First-principles data

GaAl2PSb2 (P3m1); LDA (remark: without LO-TO splitting); ω_max(Γ) 417 cm⁻¹
Y2GeMoO8 (I-4); MACE-MPA-0 (machine-learned potential); mean atomic volume 12 Å^3/atom